Relaxed structures from a DFT study of interstitial N next to interstitial N in AlN (P63mc)

They can include metastable forms, forms that only their symmetry keeps from distorting, and reference structures, such as a clean host or a free molecule. Many lattices were held, and may come from another functional. Learned potentials proposed many of the starting structures, and made any amorphous part.

A supercell with the defect (36 Al and 38 N atoms, charge +2), relaxed in r2SCAN:
74
Lattice="-7.7678 -2.6908 -4.9789 7.7678 2.6908 -4.9789 4.6607 -8.0725 4.9789" pbc="T T T"
N 1.654 -1.126 -8.144
N -1.519 -0.869 -8.047
Al 2.308 0.466 -7.666
Al 0.028 -1.809 -7.478
N 1.993 0.649 -5.755
N -1.55 -4.486 -5.57
N 1.536 -4.485 -5.574
N 4.648 -4.506 -5.559
N 3.171 -1.865 -5.576
N -3.064 -1.802 -5.599
N 0.034 -1.765 -5.584
N 4.761 0.887 -5.564
Al 1.516 -6.269 -5
Al 4.636 -6.276 -5.019
Al -3.095 -3.582 -4.995
Al -0.01 -3.582 -4.989
Al 3.096 -3.63 -4.975
Al -1.534 -0.887 -4.986
Al 4.701 -0.918 -4.986
Al 6.275 1.805 -4.964
Al 1.628 -1.047 -4.945
N -1.591 -6.272 -3.086
N 1.462 -6.256 -3.108
N -3.139 -3.566 -3.067
N -0.023 -3.569 -3.094
N 6.195 -3.616 -3.07
N 3.041 -3.543 -3.094
N -1.447 -0.866 -3.1
N 1.583 -0.878 -3.085
N 4.683 -0.904 -3.098
N 7.758 -0.905 -3.083
N 4.389 -6.133 -3.04
Al -3.097 -7.192 -2.467
Al -0.058 -7.161 -2.498
Al -4.581 -4.659 -2.477
Al -1.552 -4.484 -2.491
Al 1.51 -4.469 -2.492
Al 7.766 -4.506 -2.493
Al -2.907 -1.772 -2.478
Al 0.047 -1.792 -2.496
Al 3.126 -1.763 -2.503
Al 6.227 -1.799 -2.488
Al 9.3 -1.807 -2.486
Al 4.699 0.872 -2.498
Al 2.891 -7.199 -2.448
N 5.408 -6.715 -2.386
Al 4.579 -4.302 -2.449
N 5.5 -6.771 -1.117
N -0.055 -7.17 -0.61
N 2.957 -7.161 -0.572
N -1.542 -4.504 -0.6
N 1.53 -4.475 -0.593
N 7.734 -4.522 -0.597
N 10.859 -4.479 -0.581
N 4.585 -4.378 -0.583
N 0.017 -1.798 -0.606
N 3.127 -1.766 -0.626
N -1.551 -9.863 -0.533
Al 0.064 -8.948 -0.068
Al 1.567 -0.938 -0.059
Al -1.584 -6.285 0.004
Al 1.435 -6.254 0.025
Al 7.936 -6.259 0.045
Al -0.016 -3.585 0
Al 6.195 -3.58 0.005
Al 3.038 -3.518 0.001
Al 4.283 -6.064 0.107
N 0.254 -8.938 1.811
N 1.538 -6.279 1.914
N 4.666 -6.287 1.896
N 7.786 -6.282 1.914
N 3.118 -3.687 1.883
Al 3.092 -7.178 2.504
Al 6.227 -7.177 2.494

A supercell with the defect (36 Al and 38 N atoms, charge +2), relaxed in HSE06:
74
Lattice="-7.7678 -2.6908 -4.9789 7.7678 2.6908 -4.9789 4.6607 -8.0725 4.9789" pbc="T T T"
N 1.655 -1.126 -8.144
N -1.519 -0.869 -8.046
Al 2.314 0.463 -7.665
Al 0.029 -1.81 -7.478
N 1.984 0.654 -5.755
N -1.55 -4.485 -5.569
N 1.535 -4.485 -5.574
N 4.648 -4.507 -5.557
N 3.171 -1.864 -5.577
N -3.063 -1.803 -5.6
N 0.034 -1.765 -5.584
N 4.759 0.888 -5.565
Al 1.516 -6.269 -5.001
Al 4.637 -6.277 -5.016
Al -3.096 -3.581 -4.994
Al -0.01 -3.582 -4.989
Al 3.095 -3.63 -4.975
Al -1.534 -0.887 -4.986
Al 4.7 -0.918 -4.988
Al 6.274 1.805 -4.964
Al 1.628 -1.047 -4.946
N -1.592 -6.272 -3.086
N 1.463 -6.256 -3.108
N -3.141 -3.565 -3.066
N -0.024 -3.569 -3.094
N 6.196 -3.616 -3.07
N 3.041 -3.543 -3.094
N -1.446 -0.865 -3.1
N 1.584 -0.878 -3.085
N 4.683 -0.904 -3.099
N 7.759 -0.906 -3.083
N 4.398 -6.138 -3.034
Al -3.096 -7.193 -2.466
Al -0.059 -7.161 -2.499
Al -4.582 -4.662 -2.477
Al -1.553 -4.484 -2.492
Al 1.509 -4.469 -2.492
Al 7.767 -4.506 -2.493
Al -2.905 -1.77 -2.479
Al 0.048 -1.792 -2.497
Al 3.126 -1.762 -2.504
Al 6.227 -1.798 -2.488
Al 9.3 -1.808 -2.487
Al 4.699 0.871 -2.499
Al 2.889 -7.2 -2.448
N 5.407 -6.715 -2.376
Al 4.578 -4.3 -2.449
N 5.501 -6.772 -1.123
N -0.056 -7.17 -0.61
N 2.958 -7.161 -0.572
N -1.543 -4.504 -0.601
N 1.531 -4.476 -0.592
N 7.734 -4.522 -0.597
N 10.86 -4.479 -0.579
N 4.586 -4.378 -0.583
N 0.017 -1.798 -0.606
N 3.127 -1.766 -0.627
N -1.55 -9.864 -0.532
Al 0.065 -8.948 -0.069
Al 1.568 -0.939 -0.06
Al -1.584 -6.284 0.003
Al 1.434 -6.255 0.024
Al 7.935 -6.259 0.044
Al -0.016 -3.585 -0.001
Al 6.194 -3.578 0.005
Al 3.038 -3.518 0
Al 4.279 -6.061 0.108
N 0.254 -8.938 1.811
N 1.538 -6.279 1.914
N 4.667 -6.287 1.896
N 7.786 -6.282 1.914
N 3.119 -3.689 1.883
Al 3.093 -7.178 2.505
Al 6.227 -7.177 2.495

A supercell with the defect (36 Al and 38 N atoms, charge +2), relaxed in PBEsol:
74
Lattice="-7.7678 -2.6908 -4.9789 7.7678 2.6908 -4.9789 4.6607 -8.0725 4.9789" pbc="T T T"
N 1.653 -1.14 -8.147
N -1.518 -0.868 -8.045
Al 2.325 0.456 -7.676
Al 0.027 -1.809 -7.477
N 1.993 0.649 -5.757
N -1.552 -4.485 -5.568
N 1.533 -4.483 -5.575
N 4.647 -4.507 -5.556
N 3.172 -1.866 -5.575
N -3.061 -1.802 -5.6
N 0.034 -1.763 -5.583
N 4.76 0.887 -5.563
Al 1.513 -6.269 -5.003
Al 4.637 -6.278 -5.013
Al -3.097 -3.58 -4.993
Al -0.012 -3.578 -4.99
Al 3.093 -3.632 -4.974
Al -1.533 -0.885 -4.987
Al 4.699 -0.917 -4.988
Al 6.275 1.807 -4.962
Al 1.628 -1.046 -4.943
N -1.595 -6.269 -3.086
N 1.46 -6.252 -3.111
N -3.148 -3.56 -3.064
N -0.027 -3.568 -3.095
N 6.195 -3.616 -3.07
N 3.036 -3.543 -3.094
N -1.44 -0.861 -3.102
N 1.586 -0.877 -3.082
N 4.684 -0.904 -3.099
N 7.756 -0.905 -3.083
N 4.394 -6.138 -3.042
Al -3.095 -7.196 -2.464
Al -0.06 -7.158 -2.499
Al -4.58 -4.669 -2.475
Al -1.556 -4.481 -2.493
Al 1.506 -4.469 -2.492
Al 7.764 -4.506 -2.493
Al 4.578 -4.303 -2.452
Al -2.9 -1.767 -2.475
Al 0.05 -1.792 -2.496
Al 3.129 -1.763 -2.504
Al 6.225 -1.8 -2.487
Al 9.297 -1.806 -2.488
Al 4.701 0.872 -2.499
Al 2.888 -7.198 -2.449
N 5.414 -6.721 -2.392
N 5.503 -6.775 -1.116
N -0.058 -7.168 -0.611
N 2.956 -7.161 -0.572
N -1.543 -4.504 -0.602
N 1.529 -4.475 -0.593
N 7.731 -4.522 -0.596
N 10.857 -4.478 -0.579
N 4.587 -4.378 -0.584
N 0.015 -1.798 -0.607
N 3.13 -1.766 -0.627
N -1.548 -9.864 -0.527
Al 0.066 -8.946 -0.072
Al 1.567 -0.94 -0.061
Al -1.586 -6.282 0.004
Al 1.433 -6.253 0.026
Al 7.934 -6.259 0.048
Al -0.018 -3.584 -0.001
Al 6.193 -3.579 0.003
Al 3.037 -3.518 -0.001
Al 4.282 -6.063 0.111
N 0.263 -8.93 1.808
N 1.538 -6.279 1.916
N 4.671 -6.29 1.902
N 7.787 -6.281 1.919
N 3.12 -3.697 1.881
Al 3.093 -7.175 2.506
Al 6.229 -7.177 2.501

A supercell with the defect (36 Al and 38 N atoms, charge +2), relaxed in RPBE:
74
Lattice="-7.7678 -2.6908 -4.9789 7.7678 2.6908 -4.9789 4.6607 -8.0725 4.9789" pbc="T T T"
N 1.652 -1.14 -8.146
N -1.517 -0.867 -8.045
Al 2.329 0.454 -7.674
Al 0.026 -1.809 -7.477
N 1.999 0.646 -5.752
N -1.551 -4.485 -5.568
N 1.532 -4.483 -5.575
N 4.647 -4.507 -5.556
N 3.174 -1.868 -5.575
N -3.061 -1.803 -5.6
N 0.034 -1.763 -5.583
N 4.763 0.887 -5.562
Al 1.512 -6.269 -5.004
Al 4.637 -6.279 -5.016
Al -3.096 -3.58 -4.994
Al -0.012 -3.578 -4.991
Al 3.094 -3.633 -4.974
Al -1.533 -0.886 -4.987
Al 4.7 -0.917 -4.988
Al 6.276 1.808 -4.962
Al 1.628 -1.05 -4.943
N -1.595 -6.269 -3.086
N 1.458 -6.252 -3.111
N -3.148 -3.561 -3.064
N -0.028 -3.567 -3.094
N 6.195 -3.616 -3.07
N 3.035 -3.543 -3.094
N -1.439 -0.861 -3.102
N 1.586 -0.876 -3.082
N 4.684 -0.904 -3.1
N 7.755 -0.906 -3.083
N 4.389 -6.135 -3.048
Al -3.094 -7.196 -2.464
Al -0.061 -7.159 -2.499
Al -4.58 -4.67 -2.475
Al -1.556 -4.482 -2.493
Al 1.506 -4.469 -2.493
Al 7.764 -4.505 -2.492
Al 4.577 -4.302 -2.451
Al -2.899 -1.766 -2.475
Al 0.05 -1.792 -2.496
Al 3.128 -1.762 -2.505
Al 6.225 -1.8 -2.488
Al 9.297 -1.806 -2.487
Al 4.701 0.872 -2.5
Al 2.887 -7.198 -2.449
N 5.415 -6.721 -2.394
N 5.502 -6.774 -1.113
N -0.059 -7.169 -0.611
N 2.954 -7.162 -0.571
N -1.543 -4.504 -0.602
N 1.529 -4.475 -0.593
N 7.73 -4.522 -0.596
N 10.857 -4.478 -0.579
N 4.587 -4.376 -0.584
N 0.016 -1.798 -0.606
N 3.13 -1.765 -0.628
N -1.549 -9.864 -0.527
Al 0.066 -8.947 -0.072
Al 1.567 -0.939 -0.062
Al -1.586 -6.283 0.004
Al 1.431 -6.253 0.026
Al 7.937 -6.258 0.049
Al -0.018 -3.584 0
Al 6.194 -3.579 0.004
Al 3.036 -3.517 -0.001
Al 4.278 -6.061 0.113
N 0.263 -8.929 1.808
N 1.537 -6.278 1.916
N 4.672 -6.291 1.902
N 7.787 -6.281 1.919
N 3.119 -3.698 1.881
Al 3.093 -7.175 2.505
Al 6.23 -7.177 2.501
